First-principles data

According to DFT (PBE), the (100) surface of orthorhombic KO3Cl [Pnma] (film 13.8 angstroms in thickness) has a nearest-neighbor distance averaged over all atoms of 1.787 angstrom, a film thickness measured between the outermost atomic centers of 12.09 angstrom and a minimum atomic pair distance r_min of 1.506 angstrom.

According to DFT (PBEsol), the (010) surface of monoclinic ordered Hf0.5Ti0.5Ge [P21/m] (film 9.5 angstroms in thickness) has a nearest-neighbor distance averaged over all atoms of 2.575 angstrom, a film thickness measured between the outermost atomic centers of 7.912 angstrom and a minimum atomic pair distance r_min of 2.514 angstrom.

According to DFT (PBEsol), the (110) surface of tetragonal TiAu2 [I4/mmm] (film 9.7 angstroms in thickness) has a nearest-neighbor distance averaged over all atoms of 2.745 angstrom, a film thickness measured between the outermost atomic centers of 7.240 angstrom and a minimum atomic pair distance r_min of 2.728 angstrom.

According to DFT (PBE), the (11-20) surface of WC-type niobium nitride (film 4.4 angstroms in thickness) has a nearest-neighbor distance averaged over all atoms of 2.111 angstrom, a film thickness measured between the outermost atomic centers of 2.776 angstrom and a minimum atomic pair distance r_min of 2.065 angstrom.

According to DFT (r2SCAN), the (001) surface of β-tin (film 4.0 angstroms in thickness) has a nearest-neighbor distance averaged over all atoms of 2.957 angstrom, a film thickness measured between the outermost atomic centers of 2.984 angstrom and a minimum atomic pair distance r_min of 2.938 angstrom.

At the DFT (PBEsol) level, the (010) surface of α-PbF2 [Pnma] (7.7 Å film) shows a nearest-neighbor distance averaged over all atoms of 2.348 angstrom, a film thickness measured between the outermost atomic centers of 6.177 angstrom and a minimum atomic pair distance r_min of 2.293 angstrom.

According to DFT (r2SCAN), the (110) surface of cubic boron antimonide (film 9.2 angstroms in thickness) has a nearest-neighbor distance averaged over all atoms of 2.242 angstrom, a film thickness measured between the outermost atomic centers of 7.849 angstrom and a minimum atomic pair distance r_min of 2.209 angstrom.

At the DFT (PBEsol) level, the (100) surface of orthorhombic ordered Si1.5Ge0.5C [Imm2] (film 4.7 angstroms in thickness) shows a nearest-neighbor distance averaged over all atoms of 1.954 angstrom, a film thickness measured between the outermost atomic centers of 4.413 angstrom and a minimum atomic pair distance r_min of 1.815 angstrom.

According to DFT (PBE), the (0001) surface of hexagonal HfNi3 [P63/mmc] (film 12.9 angstroms in thickness) has a nearest-neighbor distance averaged over all atoms of 2.542 angstrom, a film thickness measured between the outermost atomic centers of 10.61 angstrom and a minimum atomic pair distance r_min of 2.485 angstrom.

At the DFT (PBEsol) level, the (001) surface of In [Im-3m] (9.3 Å film) shows a nearest-neighbor distance averaged over all atoms of 3.170 angstrom, a film thickness measured between the outermost atomic centers of 7.075 angstrom and a minimum atomic pair distance r_min of 3.161 angstrom.

At the DFT (PBE) level, the (010) surface of orthorhombic GeSc2SeTe3 [Imm2] (film 8.8 angstroms in thickness) shows a nearest-neighbor distance averaged over all atoms of 2.724 angstrom, a film thickness measured between the outermost atomic centers of 6.392 angstrom and a minimum atomic pair distance r_min of 2.586 angstrom.

According to DFT (LDA), the (101) surface of tetragonal TlInSe2 (thallium indium diselenide) [I4/mcm] (film 7.6 angstroms in thickness) has a nearest-neighbor distance averaged over all atoms of 2.662 angstrom, a film thickness measured between the outermost atomic centers of 5.926 angstrom and a minimum atomic pair distance r_min of 2.418 angstrom.

At the DFT (PBEsol) level, the (001) surface of monoclinic CoNiGeSi [P21] (film 9.0 angstroms in thickness) shows a nearest-neighbor distance averaged over all atoms of 2.282 angstrom, a film thickness measured between the outermost atomic centers of 8.415 angstrom and a minimum atomic pair distance r_min of 2.186 angstrom.

According to DFT (PBE), the (100) surface of Ga5P3As2 [I-4m2] (5.9 Å film) has a nearest-neighbor distance averaged over all atoms of 2.397 angstrom, a film thickness measured between the outermost atomic centers of 4.545 angstrom and a minimum atomic pair distance r_min of 2.363 angstrom.

According to DFT (PBE), a (111) film of AlCu3 (about 8 Å thick, with In for the outermost Al) has a nearest-neighbor distance averaged over all atoms of 2.592 angstrom, a distance between the outermost atomic planes of 7.673 angstrom and a nearest-neighbour distance from a substitution site to the rest of the slab of 2.704 angstrom.

According to DFT (PBEsol), the (100) surface of tetragonal ordered Ga0.8Al0.2P [I-4m2] (film 5.8 angstroms in thickness) has a nearest-neighbor distance averaged over all atoms of 2.337 angstrom, a film thickness measured between the outermost atomic centers of 4.285 angstrom and a minimum atomic pair distance r_min of 2.318 angstrom.

At the r2SCAN+D3(BJ) level, a sheet of rhombohedral Bi2Se3 [R-3m] (2 layers) shows a nearest-neighbor distance averaged over all atoms of 2.895 angstrom, a distance between the outermost atomic planes of 16.78 angstrom and an average layer-to-layer distance of 9.795 angstrom.

At the DFT (PBEsol) level, the (100) surface of D022 TiAl3 [I4/mmm] (7.6 Å film) shows a nearest-neighbor distance averaged over all atoms of 2.701 angstrom, a film thickness measured between the outermost atomic centers of 5.822 angstrom and a minimum atomic pair distance r_min of 2.685 angstrom.

According to PBE+D3(BJ), an isolated sheet of rhombohedral molybdenum disulfide (layer count 3) has a nearest-neighbor distance averaged over all atoms of 2.400 angstrom, a distance between the outermost atomic planes of 15.17 angstrom and an average layer-to-layer distance of 6.016 angstrom.

At the DFT (PBEsol) level, the (100) surface of TiVO4 [Cmmm] (6.4 Å film) shows a nearest-neighbor distance averaged over all atoms of 1.819 angstrom, a film thickness measured between the outermost atomic centers of 6.055 angstrom and a minimum atomic pair distance r_min of 1.728 angstrom.

At the DFT (r2SCAN) level, the (11-20) surface of hexagonal ThHg2 [P63/mmc] (film 9.7 angstroms in thickness) shows a nearest-neighbor distance averaged over all atoms of 3.008 angstrom, a film thickness measured between the outermost atomic centers of 7.903 angstrom and a minimum atomic pair distance r_min of 2.813 angstrom.

At the DFT (PBE) level, the (110) surface of cubic CsO4Cl (film 8.6 angstroms in thickness) (remark: doubtful: the cell's symmetry or starting geometry may have kept it from a lower structure) shows a nearest-neighbor distance averaged over all atoms of 1.776 angstrom and a film thickness measured between the outermost atomic centers of 7.972 angstrom.

According to DFT (PBEsol), a (010)-oriented slab of HfNi (ca. 15 Å thick, outermost hafnium exchanged for zirconium) has a nearest-neighbor distance averaged over all atoms of 2.602 angstrom, a distance between the outermost atomic planes of 12.42 angstrom and a nearest-neighbour distance from a substitution site to the rest of the slab of 2.621 angstrom.

At the DFT (PBE) level, the (010) surface of orthorhombic ScNiSi [Pnma] (film 8.0 angstroms in thickness) shows a nearest-neighbor distance averaged over all atoms of 2.441 angstrom, a film thickness measured between the outermost atomic centers of 6.194 angstrom and a minimum atomic pair distance r_min of 2.300 angstrom.

According to r2SCAN+rVV10, an isolated sheet of hexagonal MoSeTe [P63mc] (layer count 2) has a nearest-neighbor distance averaged over all atoms of 2.602 angstrom, a distance between the outermost atomic planes of 10.30 angstrom and an average layer-to-layer distance of 6.840 angstrom.

According to DFT (PBEsol), the (100) surface of orthorhombic IrSbTe [Pca21] (film 16.0 angstroms in thickness) has a nearest-neighbor distance averaged over all atoms of 2.601 angstrom, a film thickness measured between the outermost atomic centers of 14.38 angstrom and a minimum atomic pair distance r_min of 2.525 angstrom.

According to PBE+D3(BJ), an isolated sheet of hexagonal TaSe2 (tantalum diselenide) [P63/mmc] (layer count 3) has a nearest-neighbor distance averaged over all atoms of 2.597 angstrom, a distance between the outermost atomic planes of 16.09 angstrom and an average layer-to-layer distance of 6.358 angstrom.

According to DFT (PBE), the (010) surface of orthorhombic TiSi (titanium monosilicide) [Cmmm] (film 12.5 angstroms in thickness) has a nearest-neighbor distance averaged over all atoms of 2.633 angstrom, a film thickness measured between the outermost atomic centers of 10.64 angstrom and a minimum atomic pair distance r_min of 2.632 angstrom.

According to PBE+D3(BJ), an isolated sheet of CdI2-type nickel dioxide (layer count 2) has a nearest-neighbor distance averaged over all atoms of 1.880 angstrom, a distance between the outermost atomic planes of 6.358 angstrom and an average layer-to-layer distance of 4.464 angstrom.

According to DFT (r2SCAN), the (100) surface of orthorhombic ordered Cs0.5Rb0.5O [Imm2] (film 10.5 angstroms in thickness) has a nearest-neighbor distance averaged over all atoms of 2.163 angstrom, a film thickness measured between the outermost atomic centers of 8.699 angstrom and a minimum atomic pair distance r_min of 1.500 angstrom.

At the DFT (r2SCAN) level, the (010) surface of monoclinic Ga2AlPAs2 [Cm] (film 5.9 angstroms in thickness) shows a nearest-neighbor distance averaged over all atoms of 2.378 angstrom, a film thickness measured between the outermost atomic centers of 4.463 angstrom and a minimum atomic pair distance r_min of 2.319 angstrom.

At the DFT (PBE) level, the (100) surface of tetragonal TiRuO4 [P-421m] (film 4.7 angstroms in thickness) shows a nearest-neighbor distance averaged over all atoms of 1.837 angstrom, a film thickness measured between the outermost atomic centers of 4.424 angstrom and a minimum atomic pair distance r_min of 1.797 angstrom.